Simulation summary

[DFT-r2SCAN] reduced-density amorphous InGaZnO4 (ρ = 5.53 g cm⁻³), In atom (bonded to 5 O; 3.85 Å from the defect) at an O vacancy holding one H (charge +1; as H on metal; the missing O was bonded to 1 In and 2 Zn; nearest metals Zn at 1.5 Å, Zn at 1.6 Å, In at 2.5 Å, Ga at 2.9 Å and Zn at 3.4 Å) (remark: not checked against measurements; a learned potential made the glass; without the cell's charged background, about 0.2 eV higher per unit of positive charge; with the core hole its sign may differ): initial-state In 1s binding-energy shift (relative to its element's mean in the defect-free film) = -0.19 eV, initial-state In 1s binding-energy shift (relative to the same atom without the defect) = 0.07 eV